Cs2UO4 (#139), Nb incorporated on the U sublattice (Nb_U), 1 in 5
functional: HSE06 hybrid DFT
net spin moment of the cell: 1 μB

SrCaCu2F8 (#82), neutral Li interstitial (Li_i), 24-atom cell
functional: r2SCAN+D3(BJ)
net spin moment of the cell: 3 μB
largest spin moment on one atom: 0.673 μB

Mg3BN3 (#123), Na incorporated on the Mg sublattice (Na_Mg) (5-fold site), 1 in 24
functional: DFT (PBEsol)
remark: doubtful
net spin moment of the cell: 1 μB

low-cristobalite BeF2, neutral F monovacancy (V_F), 48-atom cell
functional: DFT (PBEsol)
net spin moment of the cell: 1 μB
largest spin moment on one atom: 0.066 μB

RbNbS3 (#8), As incorporated on the S sublattice (As_S) (site 3 of 4), 1 in 18
functional: DFT-LDA
net spin moment of the cell: 1 μB
largest spin moment on one atom: 0.474 μB

InNiO3 (#161), Co incorporated on the Ni sublattice (Co_Ni), 1 in 8
functional: HSE06 hybrid DFT
remark: doubtful
net spin moment of the cell: 7 μB

PdSe6Br2 (#2), neutral Br monovacancy (V_Br), 27-atom cell
functional: mBEEF
net spin moment of the cell: 0.999 μB
largest spin moment on one atom: 0.517 μB

NaLiSn2Br6 (R3), Sb substituting for Sn (site 1 of 2), 1 in 6
functional: r2SCAN meta-GGA
net spin moment of the cell: 1 μB
largest spin moment on one atom: 0.428 μB

Cd4Zn4S5Te3 (#156), Br incorporated on the S sublattice (Br_S) (site 5 of 5), 1 in 15
functional: r2SCAN+rVV10
remark: doubtful
net spin moment of the cell: 0.333 μB
largest spin moment on one atom: 0.020 μB

AlN (#225), Pd incorporated on the Al sublattice (Pd_Al), 1 in 27
functional: DFT-LDA
net spin moment of the cell: 0.999 μB
largest spin moment on one atom: 0.484 μB

BaLa4FeCu4O13 (#83), neutral O monovacancy (V_O) (next to 2 Fe), 46-atom cell
functional: HSEsol
remark: doubtful
net spin moment of the cell: 18 μB

Sc2PbHfO6 (R3), Mg substituting for Sc (site 2 of 2), 1 in 8
functional: DFT (PBEsol)
remark: doubtful
net spin moment of the cell: 0.468 μB
largest spin moment on one atom: 0.045 μB

stannite Ag2ZnSnS4, Br incorporated on the S sublattice (Br_S), 1 in 16
functional: DD-RSH-CAM
remark: doubtful
net spin moment of the cell: 0.500 μB
largest spin moment on one atom: 0.107 μB

TiSiC2 (P-4m2), P substituting for C, 6.25% P
functional: r2SCAN meta-GGA
remark: doubtful: the moment doesn't fit the electron count, so bands are partly filled on this k-mesh
net spin moment of the cell: 0.574 μB
largest spin moment on one atom: 0.057 μB

CuF3, O incorporated on the F sublattice (O_F) in a sheet, 1 in 24
functional: r2SCAN meta-GGA
net spin moment of the cell: 17 μB
largest spin moment on one atom: 1.321 μB

Cd3ZnS4 (#156), neutral Cd monovacancy (V_Cd) (site 1 of 6), 48-atom cell
functional: DFT (PBEsol)
remark: doubtful: the moment doesn't fit the electron count, so bands are partly filled on this k-mesh
net spin moment of the cell: 0.658 μB
largest spin moment on one atom: 0.103 μB